First-principles data

cubic GaAs (300 K, relaxation-time approximation) was studied in PBEsol (partly with r²SCAN force constants) + Boltzmann transport (3- and 4-phonon and isotope scattering), where its phonon frequency at 10% thermal conductivity accumulation equals 0.52 THz, its phonon frequency at 50% thermal conductivity accumulation equals 1.6 THz and its phonon frequency at 90% thermal conductivity accumulation equals 3.6 THz. Within HSE06 (partly with r²SCAN force constants) + T-matrix and Boltzmann transport, a B-for-Ga substitution (B_Ga) in wurtzite GaN (P6₃mc, No. 186) (neutral, 1e20 defects/cm³, 300 K, relaxation-time approximation) (remark: the same calculation in r2SCAN missed its lab check; from a small supercell, whose images affect the defect strongly) is found to have a phonon frequency at 50% thermal conductivity accumulation of 2.4 THz and a MFP below which phonons contribute 50% of the lattice thermal conductivity of 710 nm. Within HSE06 (partly with r²SCAN force constants) + T-matrix and Boltzmann transport, a Ti-for-Ga substitution (Ti_Ga) in ZnInGaO₄ (R3m, No. 160) (ordered model, charge +1, no free-carrier scattering, 1e20 defects/cm³, 300 K, relaxation-time approximation) (remark: the same calculation in r2SCAN missed its lab check on dopants that give free carriers; the defect's scattering is probably a little low; the real, disordered material conducts heat much less well) is found to have a phonon frequency at 50% thermal conductivity accumulation of 1.8 THz and a MFP below which phonons contribute 50% of the lattice thermal conductivity of 180 nm. N on O's site in wurtzite BeO (P63mc) (charge -1, no free-carrier scattering, 1e20 defects/cm³, 300 K, relaxation-time approximation) was studied in r²SCAN + T-matrix and Boltzmann transport (remark: this method missed its lab check on dopants that give free carriers; the defect's scattering is probably a little low; the change in the bonds probably reaches beyond the atoms calculated), where its phonon frequency at 50% thermal conductivity accumulation equals 10 THz and its MFP below which phonons contribute 50% of the lattice thermal conductivity equals 77 nm. A Cl-for-P substitution (Cl_P) in cubic InP (F4̄3m, No. 216) (charge +2, no free-carrier scattering, 1e20 defects/cm³, 300 K, relaxation-time approximation) was studied in r²SCAN + T-matrix and Boltzmann transport (remark: this method missed its lab check on dopants that give free carriers; the defect's scattering is probably a little low), where its phonon frequency at 50% thermal conductivity accumulation equals 0.89 THz and its MFP below which phonons contribute 50% of the lattice thermal conductivity equals 530 nm. wurtzite InN (P6₃mc, No. 186) (300 K, relaxation-time approximation) was studied in r²SCAN + Boltzmann transport (3- and 4-phonon and isotope scattering), where its phonon frequency at 10% thermal conductivity accumulation equals 0.75 THz, its phonon frequency at 50% thermal conductivity accumulation equals 2.6 THz and its phonon frequency at 90% thermal conductivity accumulation equals 4.8 THz. Within PBEsol (partly with r²SCAN force constants) + T-matrix and Boltzmann transport, a F-for-O substitution (F_O) in bixbyite In₂O₃ (charge +1, no free-carrier scattering, 1e20 defects/cm³, 300 K, relaxation-time approximation) (remark: the same calculation in r2SCAN missed its lab check on dopants that give free carriers; the defect's scattering is probably a little low; the change in the bonds probably reaches beyond the atoms calculated) is found to have a phonon frequency at 50% thermal conductivity accumulation of 1.5 THz and a MFP below which phonons contribute 50% of the lattice thermal conductivity of 130 nm. Within PBEsol (partly with r²SCAN force constants) + T-matrix and Boltzmann transport, C at a substitutional site (C_Ge) in alpha-Ge (neutral, 1e20 defects/cm³, 300 K, relaxation-time approximation) (remark: the same calculation in r2SCAN missed its lab check; the host's gap nearly or wholly closes in this functional; sensitive to a small gap between the defect's levels) is found to have a phonon frequency at 50% thermal conductivity accumulation of 1.1 THz and a MFP below which phonons contribute 50% of the lattice thermal conductivity of 700 nm. Within PBEsol (partly with r²SCAN force constants) + T-matrix and Boltzmann transport, Ba on C's site in 3C-SiC (F-43m) (charge +4, no free-carrier scattering, 1e20 defects/cm³, 300 K, relaxation-time approximation) (remark: the same calculation in r2SCAN missed its lab check on dopants that give free carriers; the defect's scattering is probably a little low; from a small supercell, whose images affect the defect strongly) is found to have a phonon frequency at 50% thermal conductivity accumulation of 4.6 THz and a MFP below which phonons contribute 50% of the lattice thermal conductivity of 210 nm. Within HSE06 (partly with r²SCAN force constants) + T-matrix and Boltzmann transport, Si on B's site in BN (F-43m) (charge +1, no free-carrier scattering, 1e20 defects/cm³, 300 K, relaxation-time approximation) (remark: the same calculation in r2SCAN missed its lab check on dopants that give free carriers; the defect's scattering is probably a little low) is found to have a phonon frequency at 50% thermal conductivity accumulation of 7.4 THz and a MFP below which phonons contribute 50% of the lattice thermal conductivity of 440 nm. Within HSE06 (partly with r²SCAN force constants) + T-matrix and Boltzmann transport, a S-for-N substitution (S_N) in wurtzite AlN (P6₃mc, No. 186) (charge +1, no free-carrier scattering, 1e20 defects/cm³, 300 K, relaxation-time approximation) (remark: the same calculation in r2SCAN missed its lab check on dopants that give free carriers; the defect's scattering is probably a little low) is found to have a phonon frequency at 50% thermal conductivity accumulation of 3.4 THz and a MFP below which phonons contribute 50% of the lattice thermal conductivity of 610 nm. Be on Si's site in diamond cubic Si (Fd-3m) (charge -2, no free-carrier scattering, 1e20 defects/cm³, 300 K, relaxation-time approximation) was studied in HSE06 (partly with r²SCAN force constants) + T-matrix and Boltzmann transport (remark: the same calculation in r2SCAN missed its lab check on dopants that give free carriers), where its phonon frequency at 50% thermal conductivity accumulation equals 2.3 THz and its MFP below which phonons contribute 50% of the lattice thermal conductivity equals 810 nm. Cr on B's site in zinc-blende BP (F-43m) (neutral, 3 unpaired electrons, 1e20 defects/cm³, 300 K, relaxation-time approximation) was studied in r²SCAN + T-matrix and Boltzmann transport (remark: this method missed its lab check; leaves out scattering by the defect's spin or reorientation; rough, as its electronic state depends on the k-points), where its phonon frequency at 50% thermal conductivity accumulation equals 7.3 THz and its MFP below which phonons contribute 50% of the lattice thermal conductivity equals 49 nm. A B-for-Mg substitution (B_Mg) in MgO (Fm3̄m, No. 225) (charge +1, B relaxed off the site, no free-carrier scattering, 1e20 defects/cm³, 300 K, relaxation-time approximation) was studied in HSE06 (partly with r²SCAN force constants) + T-matrix and Boltzmann transport (remark: the same calculation in r2SCAN missed its lab check on dopants that give free carriers; the defect's scattering is probably a little low), where its phonon frequency at 50% thermal conductivity accumulation equals 5.1 THz and its MFP below which phonons contribute 50% of the lattice thermal conductivity equals 38 nm. Within r²SCAN + T-matrix and Boltzmann transport, Zn at an interstitial site (Znᵢ) in C (Fd3̄m, No. 227) (charge +2, no free-carrier scattering, 1e20 defects/cm³, 300 K, relaxation-time approximation) (remark: this method missed its lab check on dopants that give free carriers; may not be converged in the phonon mesh) is found to have a phonon frequency at 50% thermal conductivity accumulation of 9.5 THz and a MFP below which phonons contribute 50% of the lattice thermal conductivity of 120 nm. A P-for-Ga substitution (P_Ga) in monoclinic Ga₂O₃ (tetrahedral Ga site, charge +2, no free-carrier scattering, 1e20 defects/cm³, 300 K, relaxation-time approximation) was studied in PBEsol (partly with r²SCAN force constants) + T-matrix and Boltzmann transport (remark: the same calculation in r2SCAN missed its lab check on dopants that give free carriers; the defect's scattering is probably a little low), where its phonon frequency at 50% thermal conductivity accumulation equals 2.0 THz and its MFP below which phonons contribute 50% of the lattice thermal conductivity equals 80 nm.